amorphous mixed oxide of indium, gallium and zinc in the atomic proportions 3:2:1, O atom (bonded to 3 In and 1 Ga; 3.40 Å from the defect) at interstitial H (charge +1; as a hydroxyl; nearest metals Ga at 2.4 Å, Ga at 2.6 Å, Ga at 2.6 Å, In at 2.6 Å and In at 2.9 Å); r2SCAN (remark: such values missed their lab check; a learned potential made the glass); quadrupole coupling C_Q of ¹⁷O: 2.30 MHz; field-gradient asymmetry η: 0.88
bare tetragonal SrTiO3(001), TiO2-ended, ordered monolayer of the thiol C4H10S (R-SH → RS* + H*, R = butyl, H* on a surface anion), 4.95 × 10¹⁴ molecules/cm², 3 per cell; rev-vdW-DF2 (remark: this kind of calculation missed its lab check; such changes were mostly too negative; protons moved, so the layer isn't quite the equation's product); change in work function on coating (the step in the vacuum level, with no band bending): -0.27 eV
bare (010) surface of β-Ga2O3, reaction GaCl3(NMe3)* + 3 H* (on O) → Ga vacancy holding 3 H + GaCl3(NMe3)(g) at a top Ga atom (originally bonded to 3 O), 1.37 nm² supercell; rev-vdW-DF2//r2SCAN+rVV10 (remark: not checked against measurements; a state may be metastable; the surface is metastable, as it has a lower form); desorption energy of the etch product: 2.39 eV
Ru(0001) with a (2×2) O adlayer at quarter-monolayer coverage in hcp hollows, band of the symmetric Ru-C stretch of CH bonded to two C and Ru (one mode per cell) at the reacting site after the step RuCp2 → C10H9Ru* + H* (RuCp2 dissociates at a C-H bond of a ring), 1.0 nm² surface cell; PBEsol (remark: not checked against measurements; the product may have lower forms); infrared intensity (per cell, field normal to the surface): 1.7 km/mol
amorphous HfO2 on amorphous SiO2, Si atom (bonded to 1 H at 1.47 Å and 3 O at 1.60 to 1.64 Å; bonded to the added H; 1.3 Å into the amorphous SiO2 from the interface) at an O vacancy with added 2 H (charge 0; 0.6 Å into the amorphous HfO2 from the interface) in a stack; HSE06 (remark: one small model of the interface; includes a wider rearrangement of the stack); intrinsic-atomic-orbital (IAO) charge of Si (ground state): 1.58 e
TiO2(101) (anatase, clean surface), surface Ti atom (bonded to 5 O, and to F of the adsorbate; 0.8 Å below the adsorbate-free surface's top heavy atom) beside reacted SiF4 (split into F3Si (on O and Ti) and F (on Ti)), adsorbed at a surface density of 0.86 × 10¹⁴ per cm²; r2SCAN ΔSCF on r2SCAN+rVV10 geometries (remark: its lab check passed, but had no case like this; other products may be lower; less sure for a transition metal in a compound); core-level Ti 2p3/2 binding-energy shift (relative to the substrate's own line): -0.07 eV; initial-state part of the Ti 2p3/2 shift (relative to the substrate's own line): -0.30 eV; final-state (screening) part of the Ti 2p3/2 shift (relative to the substrate's own line): 0.23 eV
theta-alumina, vacancy on the aluminum sublattice next to a nitrogen substitutional on oxygen, charge +1, spin 1/2, on the Al site with 4 O at a mean 1.77 Å and the O site with 3 Al at a mean 1.83 Å, about C1 symmetry, nucleus: O with 4 Al at 1.87 to 2.00 Å, 2.34 Å from the atom with the most spin; PBEsol on HSE06 geometries; isotropic ¹⁷O hyperfine coupling a: -11.8 MHz; axial ¹⁷O hyperfine coupling b (A∥ = a + 2b): -5.68 MHz; quadrupole coupling eQVzz/h of ¹⁷O: 2.16 MHz; net spin on the atom (in its Voronoi cell): 0.032 electrons
clean (-111) face of m-ZrO2, reaction Sn(NMe2)4 → Sn(NMe2)3* + NMe2* (dissociative adsorption), cell area 1.33 nm²; RPBE//r2SCAN+rVV10 (remark: r2SCAN+rVV10 missed its lab check on barriers); activation barrier (from the adsorbed state): 0.51 eV; transition-state energy (relative to the separated reactants): 0.83 eV; reverse barrier: -0.02 eV; overall barrier (largest rise from any state to a later one): 0.85 eV